DFT results

formula  symmetry  case  theory  largest lasting moment of a d shell in the paramagnet [μB]  largest instantaneous moment of a d shell [μB]  mass enhancement of the quasiparticles
LaFe  R3̄m, no. 166  (112̄0) face, 5.9 Å film  PBEsol+DMFT  1.058  2.056  1.940